DFT results

Rb<sub>2</sub>NaVOF<sub>5</sub> [I4mm, #107], temperature: 300; Boltzmann equation in r2SCAN+U (remark: without scattering by spins); average κ<sub>lat</sub> (r2SCAN+U, 300 K) 1.93 W/(m K); minimum over directions of the lattice thermal conductivity κ<sub>l</sub> at 300 K from Boltzmann transport using r2SCAN with a Hubbard U correction 1.91 W/(m K); ratio of maximum to minimum directional lattice thermal conductivity at 300 K from the Boltzmann transport equation with r2SCAN+U 1.02
CaLa<sub>4</sub>Mo<sub>2</sub>O<sub>12</sub> [C2/m, #12], temperature: 300; Boltzmann equation in r2SCAN+U; average κ<sub>lat</sub> (r2SCAN+U, 300 K) 5.10 W/(m K); minimum over directions of the lattice thermal conductivity κ<sub>l</sub> at 300 K from Boltzmann transport using r2SCAN with a Hubbard U correction 4.43 W/(m K); ratio of maximum to minimum directional lattice thermal conductivity at 300 K from the Boltzmann transport equation with r2SCAN+U 1.43; average phonon linewidth-to-frequency ratio at 300 K from the Boltzmann transport equation with r2SCAN+U 2.11 %; κ<sub>C</sub>/(κ<sub>P</sub> + κ<sub>C</sub>) at T = 300 K (r2SCAN+U phonon BTE) 7.76 %
TiV<sub>2</sub>O<sub>4</sub> [Cmmm, #65], temperature: 300; Boltzmann equation in r2SCAN+U (remark: without scattering by spins); average κ<sub>lat</sub> (r2SCAN+U, 300 K) 12.5 W/(m K); minimum over directions of the lattice thermal conductivity κ<sub>l</sub> at 300 K from Boltzmann transport using r2SCAN with a Hubbard U correction 8.33 W/(m K); ratio of maximum to minimum directional lattice thermal conductivity at 300 K from the Boltzmann transport equation with r2SCAN+U 2.29
ZrWO<sub>4</sub> [P2/c, #13], temperature: 300; Boltzmann equation in r2SCAN+U (remark: without scattering by spins); average κ<sub>lat</sub> (r2SCAN+U, 300 K) 12.7 W/(m K); minimum over directions of the lattice thermal conductivity κ<sub>l</sub> at 300 K from Boltzmann transport using r2SCAN with a Hubbard U correction 9.83 W/(m K); ratio of maximum to minimum directional lattice thermal conductivity at 300 K from the Boltzmann transport equation with r2SCAN+U 1.67
Fe2Ti2O7 [P-1], temperature: 300; Boltzmann equation in r2SCAN+U (remark: without scattering by spins); average κ<sub>lat</sub> (r2SCAN+U, 300 K) 6.18 W/(m K); minimum over directions of the lattice thermal conductivity κ<sub>l</sub> at 300 K from Boltzmann transport using r2SCAN with a Hubbard U correction 5.55 W/(m K); ratio of maximum to minimum directional lattice thermal conductivity at 300 K from the Boltzmann transport equation with r2SCAN+U 1.30
HfSnO<sub>4</sub> [P2/c, #13], temperature: 300; Boltzmann equation in r2SCAN+U; average κ<sub>lat</sub> (r2SCAN+U, 300 K) 15.8 W/(m K); minimum over directions of the lattice thermal conductivity κ<sub>l</sub> at 300 K from Boltzmann transport using r2SCAN with a Hubbard U correction 12.33 W/(m K); ratio of maximum to minimum directional lattice thermal conductivity at 300 K from the Boltzmann transport equation with r2SCAN+U 1.50; average phonon linewidth-to-frequency ratio at 300 K from the Boltzmann transport equation with r2SCAN+U 1.09 %; κ<sub>C</sub>/(κ<sub>P</sub> + κ<sub>C</sub>) at T = 300 K (r2SCAN+U phonon BTE) 1.94 %
NiV4(PO4)6 [P-1], temperature: 300; Boltzmann equation in r2SCAN+U (remark: without scattering by spins); average κ<sub>lat</sub> (r2SCAN+U, 300 K) 3.44 W/(m K); minimum over directions of the lattice thermal conductivity κ<sub>l</sub> at 300 K from Boltzmann transport using r2SCAN with a Hubbard U correction 2.66 W/(m K); ratio of maximum to minimum directional lattice thermal conductivity at 300 K from the Boltzmann transport equation with r2SCAN+U 1.59
Ni<sub>34</sub>Mn<sub>3</sub>O<sub>40</sub> [I4/mmm, #139]; Boltzmann equation in r2SCAN+U (remark: without scattering by spins); average κ<sub>lat</sub> (r2SCAN+U, 300 K) 16.5 W/(m K)
LiNi4O8 [C2/m], temperature: 300; Boltzmann equation in r2SCAN+U (remark: without scattering by spins); average κ<sub>lat</sub> (r2SCAN+U, 300 K) 7.38 W/(m K); minimum over directions of the lattice thermal conductivity κ<sub>l</sub> at 300 K from Boltzmann transport using r2SCAN with a Hubbard U correction 0.62 W/(m K); ratio of maximum to minimum directional lattice thermal conductivity at 300 K from the Boltzmann transport equation with r2SCAN+U 17.66
BaHo<sub>2</sub>NiO<sub>5</sub> [Immm, #71], temperature: 300; Boltzmann equation in r2SCAN+U (remark: without scattering by spins); average κ<sub>lat</sub> (r2SCAN+U, 300 K) 3.47 W/(m K); minimum over directions of the lattice thermal conductivity κ<sub>l</sub> at 300 K from Boltzmann transport using r2SCAN with a Hubbard U correction 2.78 W/(m K); ratio of maximum to minimum directional lattice thermal conductivity at 300 K from the Boltzmann transport equation with r2SCAN+U 1.46
MnAl<sub>2</sub>O<sub>4</sub> spinel, temperature: 300; Boltzmann equation in r2SCAN+U (remark: without scattering by spins); average κ<sub>lat</sub> (r2SCAN+U, 300 K) 18.79 W/(m K); minimum over directions of the lattice thermal conductivity κ<sub>l</sub> at 300 K from Boltzmann transport using r2SCAN with a Hubbard U correction 18.79 W/(m K); ratio of maximum to minimum directional lattice thermal conductivity at 300 K from the Boltzmann transport equation with r2SCAN+U 1.00
Fe<sub>2</sub>WO<sub>6</sub> [P4<sub>2</sub>/mnm, #136], temperature: 300; Boltzmann equation in r2SCAN+U (remark: without scattering by spins); average κ<sub>lat</sub> (r2SCAN+U, 300 K) 7.37 W/(m K); minimum over directions of the lattice thermal conductivity κ<sub>l</sub> at 300 K from Boltzmann transport using r2SCAN with a Hubbard U correction 6.81 W/(m K); ratio of maximum to minimum directional lattice thermal conductivity at 300 K from the Boltzmann transport equation with r2SCAN+U 1.12
GaVO4 [Cmcm], temperature: 300; Boltzmann equation in r2SCAN+U; average κ<sub>lat</sub> (r2SCAN+U, 300 K) 12.68 W/(m K); minimum over directions of the lattice thermal conductivity κ<sub>l</sub> at 300 K from Boltzmann transport using r2SCAN with a Hubbard U correction 11.05 W/(m K); ratio of maximum to minimum directional lattice thermal conductivity at 300 K from the Boltzmann transport equation with r2SCAN+U 1.37; average phonon linewidth-to-frequency ratio at 300 K from the Boltzmann transport equation with r2SCAN+U 1.65 %; κ<sub>C</sub>/(κ<sub>P</sub> + κ<sub>C</sub>) at T = 300 K (r2SCAN+U phonon BTE) 2.75 %
Ti<sub>2</sub>V(PO<sub>4</sub>)<sub>3</sub> [Cmcm, #63], temperature: 300; Boltzmann equation in r2SCAN+U (remark: without scattering by spins); average κ<sub>lat</sub> (r2SCAN+U, 300 K) 14.94 W/(m K); minimum over directions of the lattice thermal conductivity κ<sub>l</sub> at 300 K from Boltzmann transport using r2SCAN with a Hubbard U correction 10.62 W/(m K); ratio of maximum to minimum directional lattice thermal conductivity at 300 K from the Boltzmann transport equation with r2SCAN+U 1.78
BaY<sub>2</sub>CoO<sub>5</sub> [P2<sub>1</sub>/c, #14], temperature: 300; Boltzmann equation in r2SCAN+U (remark: without scattering by spins); average κ<sub>lat</sub> (r2SCAN+U, 300 K) 2.73 W/(m K); minimum over directions of the lattice thermal conductivity κ<sub>l</sub> at 300 K from Boltzmann transport using r2SCAN with a Hubbard U correction 2.39 W/(m K); ratio of maximum to minimum directional lattice thermal conductivity at 300 K from the Boltzmann transport equation with r2SCAN+U 1.35
K2NiF4-type Sr<sub>2</sub>MnO<sub>4</sub>, temperature: 300; Boltzmann equation in r2SCAN+U (remark: without scattering by spins); average κ<sub>lat</sub> (r2SCAN+U, 300 K) 10.45 W/(m K); minimum over directions of the lattice thermal conductivity κ<sub>l</sub> at 300 K from Boltzmann transport using r2SCAN with a Hubbard U correction 7.72 W/(m K); ratio of maximum to minimum directional lattice thermal conductivity at 300 K from the Boltzmann transport equation with r2SCAN+U 1.53
LaMoO<sub>3</sub> [Pnma, #62], temperature: 300; Boltzmann equation in r2SCAN+U (remark: without scattering by spins); average κ<sub>lat</sub> (r2SCAN+U, 300 K) 5.24 W/(m K); minimum over directions of the lattice thermal conductivity κ<sub>l</sub> at 300 K from Boltzmann transport using r2SCAN with a Hubbard U correction 5.04 W/(m K); ratio of maximum to minimum directional lattice thermal conductivity at 300 K from the Boltzmann transport equation with r2SCAN+U 1.07